Calculated properties

formula & method & remark & energy change on adsorbing an isolated atom on the surface (negative if bound) [eV] \\
\hline
single silver adatom on copper (110) subjected to 1.5% in-plane biaxial compression & PBEsol & the same calculation in r2SCAN+rVV10 missed its lab check on metal adatoms & -2.977 \\